{"compound": "AuRuSc2C", "space_group": "#123", "method": "DFT-r2SCAN", "ħω_p (intraband, unscreened) [eV]": 4.08, "smallest eigenvalue of the unscreened plasma frequency tensor [eV]": 3.61, "lowest plasmon energy [eV]": 14.13, "−ε′/ε″ (633 nm)": 0.27, "solar energy absorption of an opaque layer [%]": 42, "visible transmittance T_vis at a film thickness of 10 nm [%]": 37}
{"compound": "CsK2Br3", "space_group": "P-3m1", "method": "r²SCAN+rVV10", "first-neighbor distance r(K–Br) [angstrom]": 3.29, "first-neighbor distance r(Cs–Br) [angstrom]": 3.57}
{"compound": "Pd4SnSe8", "space_group": "F-43m", "method": "DFT-r2SCAN", "real permittivity ε′ at 633 nm": 6.5, "dielectric loss factor ε″ at 633 nm wavelength": 13}
{"compound": "Zr4FePt", "space_group": "P4/mcc", "method": "DFT-r2SCAN", "free-carrier plasma frequency [eV]": 2.44, "RMS Fermi velocity [×10⁵ m/s]": 1.87, "product of resistivity and mean free path [×10⁻¹⁶ Ω m²]": 17.8, "lowest Drude plasma frequency [eV]": 2.38, "largest intraband plasma frequency [eV]": 2.46, "resistivity–mean free path product along the best axis [×10⁻¹⁶ Ω m²]": 17.2}
{"compound": "SnAuPtPd", "space_group": "#216", "method": "DFT-r2SCAN", "first-neighbor distance r(Pd–Au) [angstrom]": 2.80, "first-neighbor distance r(Pd–Sn) [angstrom]": 2.80, "first-neighbor distance r(Pt–Au) [angstrom]": 2.80}
{"compound": "CuC4N10H10Cl2", "space_group": "#2", "method": "r²SCAN+rVV10", "Pugh's ductility index (B/G)": 1.70, "longitudinal elastic wave velocity (vl) [km/s]": 4.21, "S-wave velocity VS [km/s]": 2.42, "mean sound velocity vm [km/s]": 2.69, "Debye temperature TD [K]": 373, "minimum phonon thermal conductivity [W/m·K]": 1.1}
{"compound": "Mn3Co", "space_group": "Immm", "method": "DFT-r2SCAN", "real permittivity ε′ at 633 nm": 12, "dielectric loss factor ε″ at 633 nm wavelength": 23}
{"compound": "Al8Ti", "space_group": "#139", "method": "DFT-r2SCAN", "first-neighbor distance r(Ti–Al) [angstrom]": 2.79, "shortest Al–Al bond length [angstrom]": 2.80}